Calculated properties

Fe$_5$Co$_3$B$_8$ (Cm), Mo$_{Fe}$ (site 2 of 4), 1 in 10
functional: BEEF-vdW
N(E) within ~0.4 eV of E$_F$: 0.724 states/eV per atom
spin polarisation near the Fermi level: -42.53 %
total spin moment m$_s$ of the cell: 10.41 μB
maximum atom-resolved spin moment: 1.462 μB

Nb3Ge2 (P4/mbm), (100) surface, 10.2 Å film
functional: optB88-vdW
calculated band-gap energy: 0.0 eV

MgRu2Al3 (P4/mmm), Cu substituting for Mg, 1 in 9
functional: optB88-vdW
remark: doubtful
N(E) within ~0.4 eV of E$_F$: 0.289 states/eV per atom

NbW$_2$Mo$_3$ (Cmmm), (010)-oriented surface, 14.2 Å film
functional: HSE06 hybrid DFT
work function: 3.7 eV